First-principles data

Q: What does r2SCAN meta-GGA give for a P atom occupying an O lattice site (site 1 of 3) in Pb2NaO6I (No. 14) (on 1 of 24 sublattice sites)?
A: The net spin moment of the cell is 1 μB and the largest spin moment on one atom is 0.395 μB.

Q: What does r2SCAN meta-GGA give for Ga2Os (001) (No. 70) (8.7 Å thick layer)?
A: The mean distance to the nearest neighbour is 2.558 Å, the distance between the film's outermost nuclei is 6.749 Å and the shortest distance between two atoms is 2.492 Å.

Q: What does PET-OMat-S (machine-learned potential) give for neutral antisite Mo on the Zr sublattice (site 1 of 2) in MoTaZr2C4 (No. 1) (vs. pure elements, 32 atoms/cell)?
A: The formation energy is 2.1 eV.

Q: What does BLYP give for In6NP3As2 (No. 8)?
A: The calculated gap between filled and empty levels is 0.000 eV.

Task: estimate the HSE06 hybrid DFT result for the (100) surface of TaMnPt2 (I4/mmm) (5.8 Å film).
Answer: density of states within about 0.2 eV of the Fermi level 0.415 states/eV per atom, spin polarisation near the Fermi level -0.29 % and largest spin moment on one atom 4.527 μB

Task: estimate the HISS+SOC result for Nb2WGe2 (P4/mbm).
Answer: volume 16 Å³/atom

Q: What does HSE06 hybrid DFT give for the (110) surface of Cr2Rh3Zn (P4/mmm) (8.5 Å film) (remark: doubtful)?
A: The work function is 4.4 eV.

Task: estimate the r2SCAN+SOC result for TiZr2HfN4 (110) (No. 99) (4.5 Å thick layer).
Answer: calculated band gap 0.0 eV

Task: estimate the GGA-PBEsol result for a neutral Rh vacancy in Ti4RhCo (P4/mmm) (24-atom cell).
Answer: density of states within about 0.4 eV of the Fermi level 0.918 states/eV per atom, spin polarisation near the Fermi level -0.27 % and largest spin moment on one atom 0.314 μB

Q: What does BEEF-vdW give for Ga substituting for B in Fe2B (I4/mcm) (25% Ga)?
A: The density of states within about 0.4 eV of the Fermi level is 0.705 states/eV per atom, the spin polarisation near the Fermi level is -41.28 %, the net spin moment of the cell is 17.14 μB and the largest spin moment on one atom is 2.223 μB.

Task: estimate the r2SCAN meta-GGA result for Cd3ZnMn3Sc2 (No. 8).
Answer: volume 16 Å³/atom

Task: estimate the MS1 result for a C atom occupying a N lattice site (site 1 of 3) in Ga5InN3As3 (No. 156) (on 1 of 12 sublattice sites) (remark: doubtful: it includes the strain energy of another functional's geometry).
Answer: substitution energy 1.4 eV

Q: What does r2SCAN meta-GGA give for the (001) surface of RuNi4 (Immm) (6.2 Å film)?
A: The calculated band gap is 0.0 eV.

Task: estimate the HSE06 hybrid DFT result for AlGa3P3Sb (No. 160).
Answer: formation energy -0.4 eV/atom

Task: estimate the optB88-vdW result for TiZnIn2 (P4/mmm).
Answer: density of states within about 0.4 eV of the Fermi level 0.418 states/eV per atom

Task: estimate the HSE06 hybrid DFT result for Sr3Ga2P4 (C2/c).
Answer: calculated widest gap near the Fermi level 1.773 eV and calculated gap between filled and empty levels 1.773 eV

Task: estimate the HSE06 hybrid DFT result for Pt2TaZr3Ge4 (No. 8).
Answer: formation energy -0.8 eV/atom

Q: What does rVV10 give for a neutral S self-interstitial in AsS (No. 19) (32-atom simulation cell)?
A: The largest shift of a host atom is 0.751 Å.

Task: estimate the GGA-PBEsol result for neutral interstitial H in MoNbZrN3 (No. 164) (vs. pure elements, 48 atoms/cell).
Answer: formation energy 0.5 eV

Q: What does r2SCAN meta-GGA give for Sn5SiGe8 (No. 8)?
A: The calculated band gap is 0.0 eV.

Task: estimate the MACE-MPA-0+D3(BJ) (machine-learned potential) result for a Ca atom occupying a K lattice site (site 1 of 2) in KSe (No. 189) (on 1 of 18 sublattice sites).
Answer: substitution energy -1.7 eV

Q: What does HSE06 hybrid DFT give for a (10-10) thin film of Au6Sr2Ba (approximately 7 Å in thickness, {11-20}-oriented in the parent hexagonal frame, platinum in place of the outermost gold)?
A: The work function is 3.9 eV.

Q: What does PET-OMAD-S (machine-learned potential) give for Y5Ru4Ga (P4/mmm)?
A: The lowest optical phonon at the zone centre (negative if imaginary) is 40.57 cm⁻¹.

Task: estimate the r2SCAN+D4 result for a Cl atom occupying a Se lattice site (3-fold site) in Cd2BaCs2Se4 (No. 12) (on 1 of 12 sublattice sites).
Answer: net spin moment of the cell 1 μB and largest spin moment on one atom 0.157 μB

Q: What does DFT-LDA give for Ag4Y3Mg (No. 123)?
A: The density of states within about 0.4 eV of the Fermi level is 0.763 states/eV per atom.

Q: What does HSE06 hybrid DFT give for a Sc atom occupying a Nb lattice site in Mo2W5Nb (No. 139) (on 1 of 4 sublattice sites)?
A: The density of states within about 0.4 eV of the Fermi level is 0.348 states/eV per atom.

Q: What does DFT-LDA give for RuCuNi6Co4 (No. 139) (remark: doubtful: it includes the strain energy of another functional's geometry)?
A: The energy of mixing from Co2Ni3Cu and Co2Ni3Ru in the P4/mmm structure is 40.64 meV/atom.

Q: What does r2SCAN meta-GGA give for GaIr2Mg2 (No. 127)?
A: The density of states within about 0.4 eV of the Fermi level is 0.204 states/eV per atom.

Q: What does mTASK give for a two-dimensional crystal of ZrHf3S8?
A: The electron affinity is 4.6 eV.

Q: What does HSE12 give for a Rh atom occupying a Ru lattice site in Co3Ru3MoW (No. 187) (on 1 of 9 sublattice sites)?
A: The density of states within about 0.4 eV of the Fermi level is 0.304 states/eV per atom.

Q: What does SevenNet-0 (machine-learned potential) give for RuLi3Na2O4 (No. 5)?
A: The volume is 12 Å³/atom.

Q: What does r2SCAN meta-GGA give for PtTa8 (001) (No. 69) (20.5 Å thick layer)?
A: The work function is 4.8 eV.